formula  symmetry  theory  result  measured
Ti3P  I-4  r²SCAN  density ρ 4.72 g/cc; energy relative to the most stable decomposition products 16 meV per atom; cohesive energy (E_coh) 5.27 eV atom⁻¹; total DOS at the Fermi energy 0.62 per eV per atom  Ti3P (P42/n): density 4.64 g/cm³ (X-ray)
N3SnTi6  No. 194  r²SCAN  density ρ 5.64 g/cc; energy relative to the most stable decomposition products 111 meV per atom; cohesive energy (E_coh) 5.84 eV atom⁻¹; total DOS at the Fermi energy 0.49 per eV per atom  -
Cu2Mg3S4  No. 166  r²SCAN  density ρ 3.69 g/cc; energy relative to the most stable decomposition products 36 meV per atom; cohesive energy (E_coh) 3.91 eV atom⁻¹  -
Hf3P  No. 82  r²SCAN  density ρ 12.40 g/cc; energy relative to the most stable decomposition products 13 meV per atom; cohesive energy (E_coh) 6.47 eV atom⁻¹; total DOS at the Fermi energy 0.47 per eV per atom  -
AgCs2Ge9Rb  No. 75  r²SCAN  density ρ 3.87 g/cc; cohesive energy (E_coh) 3.15 eV atom⁻¹  -
BaEuFe2O5  No. 123  r²SCAN  density ρ 6.81 g/cc; energy relative to the most stable decomposition products -11 meV per atom; cohesive energy (E_coh) 5.51 eV atom⁻¹; total DOS at the Fermi energy 0.76 per eV per atom  -
tungsten mononitride  No. 221  r²SCAN  density ρ 14.29 g/cc; energy relative to the most stable decomposition products -14 meV per atom; cohesive energy (E_coh) 6.86 eV atom⁻¹; total DOS at the Fermi energy 0.26 per eV per atom  WN (phase not stated): density 15940 kg/m³, or 15.94 g/cm³
In3SnTe4Zr4  No. 47  r²SCAN  density ρ 7.64 g/cc; energy relative to the most stable decomposition products 50 meV per atom; cohesive energy (E_coh) 4.23 eV atom⁻¹; total DOS at the Fermi energy 0.31 per eV per atom  -
As3Sb4  No. 166  r2SCAN+rVV10  density ρ 6.32 g/cc; energy relative to the most stable decomposition products 18 meV per atom; cohesive energy (E_coh) 2.89 eV atom⁻¹; total DOS at the Fermi energy 0.10 per eV per atom  -
Be2Ni4Zn  No. 107  r²SCAN  density ρ 7.76 g/cc; energy relative to the most stable decomposition products 17 meV per atom; cohesive energy (E_coh) 4.28 eV atom⁻¹; total DOS at the Fermi energy 0.37 per eV per atom  -
AlHoPt  No. 189  r²SCAN  density ρ 11.10 g/cc; energy relative to the most stable decomposition products 29 meV per atom; total DOS at the Fermi energy 0.62 per eV per atom  -
HfIn2Rh2Ru  No. 156  r²SCAN  density ρ 11.98 g/cc; energy relative to the most stable decomposition products 29 meV per atom; cohesive energy (E_coh) 5.37 eV atom⁻¹; total DOS at the Fermi energy 0.28 per eV per atom  -